Calculations on a t-HfO2 (100) slab in vacuum (P42/nmc, 16 cation layers) (clean slab, indexed to a 3.6 × 3.6 × 5.2 Å bulk cell) with r²SCAN+rVV10 (remark: not checked against measurements) yield a surface stress f_xx (x along the 5.16 Å cell edge, tensile > 0) of -6.56 N/m, a τ_⊥ (surface stress normal to the 5.16 Å cell edge, tension positive) of 10.48 N/m and a magnitude of the surface shear stress along the 5.16 Å cell edge of 0.04 N/m.